DFT results

formula & space group & case & functional & remark & surface energy per unit area [J/m^2] \\
\hline
HfZr3Sb2P2 & P3m1 & (11-20) surface, 7.6 Å film & AM05 & doubtful: it includes the strain energy of another functional's geometry & 1.73 \\
ordered CdS$_{0.6}$Se$_{0.4}$ & Cm, #8 & (010) facet, film 4.2 angstroms in thickness & PBEsol & - & 0.32 \\
CaSb$_{2}$Zn$_{2}$ & Amm2, #38 & (110) facet, film 12.2 angstroms in thickness & PBEsol & doubtful: the cells may differ in a second way, such as a distortion that only some of them made, so their differences needn't come from the stated change & 0.74 \\
C$_{4}$MoNbTi$_{2}$ & R-3m, #166 & (11-20) facet, film 7.7 angstroms in thickness & HSE06 & doubtful: it includes the strain energy of another functional's geometry & 3.42 \\
Pd$_{13}$Rh$_{2}$ & P-1, #2 & (100) facet, film 9.0 angstroms in thickness & HISS & doubtful: it includes the strain energy of another functional's geometry & 1.62 \\
AgInTe$_{2}$ (silver indium ditelluride) & Pna2$_{1}$, #33 & (010) facet, film 9.1 angstroms in thickness & r2SCAN+D3(BJ)-ATM & - & 0.34 \\
PdV$_{4}$ & Fmmm, #69 & (010) facet, film 4.2 angstroms in thickness & MEAM (force field) & - & 2.50 \\
Ca3Ga2Ge2 & Immm & (010) surface, 8.9 Å film & LDA & doubtful: it includes the strain energy of another functional's geometry & 1.09 \\
rhombohedral nickel subselenide & R32, #155 & (0001) facet, film 14.2 angstroms in thickness & PBEsol & - & 1.42 \\
NiPd$_{5}$ & P4/mmm, #123 & (101) facet, film 5.3 angstroms in thickness & PBEsol+SOC & doubtful: it includes the strain energy of another functional's geometry & 2.03 \\
LaPd$_{6}$Te$_{2}$ & I4mm, #107 & (100) facet, film 4.1 angstroms in thickness & HSE06 & doubtful: it includes the strain energy of another functional's geometry & 0.86 \\
CoCsF$_{3}$ & P6$_{3}$/mmc, #194 & (11-20) facet, film 9.3 angstroms in thickness & r2SCAN & doubtful: the reference from which the result counts may be unsound & 0.18 \\
CuAlSe$_{2}$ (copper aluminium diselenide) & P4$_{2}$/m, #84 & (101) facet, film 4.2 angstroms in thickness & r2SCAN & - & 0.41 \\
CrGe (chromium monogermanide) & P6/mmm, #191 & (10-10) facet, film 18.6 angstroms in thickness & HSE06 & doubtful: it includes the strain energy of another functional's geometry & 1.86 \\
AgPdSc$_{2}$ & P4/mmm, #123 & (110) facet, film 9.4 angstroms in thickness & PET-MAD-S 1.6 (machine-learned potential) & - & 1.26 \\
Ge$_{4}$Pd$_{3}$ & R-3m, #166 & (11-20) facet, film 3.9 angstroms in thickness & MACE-MPA-0 (machine-learned potential) & - & 0.69 \\
CaRu$_{4}$Sn$_{6}$ & I-42m, #121 & (001) facet, film 14.7 angstroms in thickness & r2SCAN & - & 1.48 \\
CoCuNi & P4mm, #99 & (110) facet, film 3.5 angstroms in thickness & HSE06 & doubtful: it includes the strain energy of another functional's geometry & 1.57 \\
EuGe$_{2}$Rh$_{2}$ & I4/mmm, #139 & (100) facet, film 8.2 angstroms in thickness & r2SCAN & - & 1.51 \\
Ag$_{4}$Al & I4/m, #87 & (110) facet, film 9.0 angstroms in thickness & EAM (force field) & - & 1.13 \\
Ta$_{8}$Ti & I4/mmm, #139 & (100) facet, film 9.8 angstroms in thickness & SOGGA & doubtful: it includes the strain energy of another functional's geometry & 2.86 \\
CaGe$_{2}$PtZn & I-4m2, #119 & (100) facet, film 4.2 angstroms in thickness & PBEsol & - & 0.91 \\
NiAs-type magnesium telluride & P6$_{3}$/mmc, #194 & (11-20) facet, film 6.3 angstroms in thickness & PET-MAD-S 1.6 (machine-learned potential) & - & 0.51 \\
CuGa$_{4}$Rh$_{3}$ & I4/mmm, #139 & (100) facet, film 4.0 angstroms in thickness & r2SCAN & - & 1.42 \\
GaInTe$_{3}$ & P2$_{1}$/c, #14 & (001) facet, film 16.6 angstroms in thickness & HSE06 & - & 0.25 \\
HfMgPdPt & F-43m, #216 & (110) facet, film 11.4 angstroms in thickness & HISS & doubtful: it includes the strain energy of another functional's geometry & 1.51 \\
AgSe$_{2}$Y & P-3m1, #164 & (11-20) facet, film 16.1 angstroms in thickness & r2SCAN & - & 0.67 \\
Zr2ZnN & Cmcm & (100) surface, 8.1 Å film & PET-OMAD-S (machine-learned potential) & - & 2.14 \\
La2FeCoO6 & R-3 & (11-20) surface, 5.4 Å film & r2SCAN & - & 1.11 \\
K$_{2}$Pt & Fm-3m, #225 & (311) facet, film 11.3 angstroms in thickness & HSE06 & - & 0.37 \\
NbNi$_{2}$Pt$_{6}$ & C2/m, #12 & (100) facet, film 16.5 angstroms in thickness & PBEsol & - & 2.14 \\
CClO$_{2}$Pb & C2/m, #12 & (110) facet, film 16.6 angstroms in thickness & PET-MAD-S 1.6 (machine-learned potential) & - & 0.27 \\